crystal  system  functional  remark  Bader charge on Ge at the site of attack [e]  q$_{Bader}$(leaving Se) [e]  Bader charge q of the F from the incoming molecule [e]  net atomic charge of the transferred H from Bader analysis [e]
GeSe glass  reaction Ge-Se + HF → Ge-F + H-Se of one molecule with one Ge-Se bond, at one 2.4 Å bond picked as typical, with the attacked Ge bonded to 2 Se and 2 Ge, and the leaving Se to 2 Ge at an angle of 96° to the bond, at the transition state  r2SCAN+rVV10  a learned potential made the glass; the attacked bond doesn't fully break  0.67  -0.39  -0.75  0.32